Computed values

Within r2SCAN+D3(BJ)-ATM, C<sub>5</sub>H<sub>10</sub>N<sub>10</sub>O<sub>2</sub> (space group P-1) (pressure: 2 GPa) (remark: doubtful) is found to have a hole mass (harmonic mean over directions) of 6.527 m_e.